First-principles data

Experiment gives MoO3 (orthorhombic, Pnma) a density of 4.692 g/cm³. When MoO3 [P63/m] is calculated with r2SCAN+U, the density is 3.89 g/cm³ and the energy above competing phases is 48 meV/atom.
When BS<sub>3</sub>Sc<sub>4</sub> [I4/mmm] is calculated with r2SCAN, the energy of formation is -1.76 eV/atom.
When the beta-MoO<sub>4</sub>Zn(111) surface is calculated with r2SCAN, the surface energy is 0.59 J/m2.
We ran r2SCAN on 2H-barium nickel trioxide [P63/mmc] and found that its density is 6.13 g/cm³, its energy above competing phases is -106 meV/atom and its cohesive energy is 5.00 eV/atom.
When CdGeO<sub>6</sub>Te [P312] (temperature: 300) is calculated with r2SCAN, the lattice thermal conductivity along c at 300 K by the Boltzmann equation in r2SCAN is 5.90 W/(m K).
We ran r2SCAN+rVV10 on Li2TaO3 [Immm] and found that its net moment is 0.00 μB/atom.
We ran phonons alone in r2SCAN, at 300 K on Li<sub>2</sub>PtSb [F-43m] and found that its mean free path of electrons at 300 K in r2SCAN is 7.4 nm.
When B<sub>6</sub>CdHf<sub>2</sub>Mg<sub>2</sub>Pd [P3m1] is calculated with r2SCAN, the phonon-limited resistivity at 300 K along the best direction in r2SCAN is 13.58 μΩ cm, the ratio of the highest to the lowest resistivity by direction in r2SCAN is 6.12, the phonon-limited resistivity at 77 K by Ziman's formula in r2SCAN is 3.13 μΩ cm, the rise of the phonon-limited resistivity with temperature at 300 K in r2SCAN is 0.402 % per K, the Drude lifetime of the electrons at 300 K is 16.1 fs and the plasma energy in r2SCAN is 4.01 eV.
We ran rev-vdW-DF2 on YBi2Te4 [R-3m] and found that its volume is 34.5 Å³/atom.
We ran r2SCAN on the H<sub>3</sub>Li<sub>2</sub>Rh<sub>2</sub>(001) surface [Cmmm] and found that its surface energy is 1.19 J/m2.
When AcAlO3 [Pm-3m] is calculated with r2SCAN, the density is 8.72 g/cm³, the energy above competing phases is -111 meV/atom and the cohesive energy is 6.72 eV/atom.
When BCdCuS<sub>3</sub> [Cc] is calculated with r2SCAN+rVV10, the net moment is 0.00 μB/atom.